ScCrW4 [Cm] by PET-OMat-S (machine-learned potential) → isotropic aggregate VS 2.351 km/s, θD from elastic constants 311.6 K
B2NP [Pmc21], (110) surface, 12.5 Å film by DFT-HSE06 → VBM depth below vacuum 5.6 eV
copper germanium telluride(010) surface [Imm2], 6.3 Å thick by DFT-PBEsol → density of states within about 0.2 eV of the Fermi energy 0.363 states/eV per atom
YAgS2(001) surface [P-42_1m], 8.2 Å thick by DFT-HSE06 → E_vac − E_CBM 3.1 eV
Mg4ScSe5(110) surface [I4/mmm], 10.8 Å thick by DFT-PBEsol → vacuum work function 3.1 eV
YInZnS3 [Cmcm] by vdW-DF3-opt2 → calculated largest eigenvalue gap in the neighborhood of the Fermi level 1.921 eV, calculated electronic gap between occupied and empty levels 1.921 eV
Ti2Nb, (001) film, about 13 Å thick, with Zr for the outermost Ti by DFT-PBEsol → vacuum work function 3.4 eV
VNi2Zn(110) surface [P4/mmm], 7.2 Å thick by PET-OMat-S (machine-learned potential) → surface formation energy 2.2 J m⁻²
BiSb3Se4Te2 [Cm], sheet, 2 layers by r²SCAN+D3(BJ) → calculated energy gap 0.9 eV
Ti2InN(11-20) surface [R3m], 4.6 Å thick by PET-MAD-S 1.6 (machine-learned potential) → surface formation energy 2.0 J m⁻²
InAl7N8 [Cm], neutral Al vacancy (site 3 of 5), 32-atom cell by DFT-HSE06 → calculated largest eigenvalue gap in the neighborhood of the Fermi level 1.381 eV, calculated electronic gap between occupied and empty levels 1.371 eV, total spin magnetic moment of the cell 3 Bohr magnetons, largest local magnetic moment (spin contribution) 0.647 Bohr magnetons
TaWN [P31m], (10-10) surface, 18.0 Å film by DFT-r2SCAN → surface formation energy 2.6 J m⁻²